DFT results

We ran r2SCAN on a substitutional Gd impurity at the Ge site in alpha-quartz germanium dioxide (P3₁21, #152) and found that its distance from the Gd atom to its nearest neighbour, O (charge -1) is 2.15 Å and its displacement of the Gd atom from the lattice site (charge -1) is 0.28 Å.